First-principles data

Mo(110) (clean surface), Cl atom (bonded to Si, and to Mo of the surface; one of 2 alike) of intact adsorbed SiCl2, θ = 0.89 nm⁻² | PBEsol ΔSCF on r2SCAN+rVV10 geometries (remark: its lab check passed, but had no case like this; at best metastable, as a reacted form is lower) | core-level Cl 2p3/2 binding energy (from the Fermi level, calibrated to one measured line) 198.94 eV
the reaction Rh(C2H4)2(Cp)* → Rh(cyclo[CCHCHCHCH])(C2H4)2* + H* on Rh(211) precovered with 7.3 CO per nm², 1.78 nm² cell | RPBE//rev-vdW-DF2 (remark: the clean surface was searched harder than the layer; the clean surface's value is doubtful) | energy of the transition state less that on the clean surface, both relative to the gas 2.81 eV
amorphous oxide with a metal composition of In:Ga:Zn = 2:3:1, O atom (bonded to 1 In and 2 Ga; 2.44 Å from the defect) at an O vacancy holding two H (charge 0; as two H on metals; the missing O was bonded to 1 In and 2 Ga; nearest metals In at 1.9 Å, Ga at 2.0 Å, Ga at 2.5 Å, Ga at 3.2 Å and Ga at 3.6 Å) | LAK on r2SCAN geometries (remark: such values missed their lab check; a learned potential made the glass; includes a lasting rearrangement of the glass) | quadrupole coupling C_Q of ¹⁷O 4.70 MHz
SiF2CH3* → SiFCH3* + F* on the Si-terminated Mo5Si3(110) surface | optB88-vdW//rev-vdW-DF2 (remark: not checked against measurements) | reaction energy (each species adsorbed separately) 0.16 eV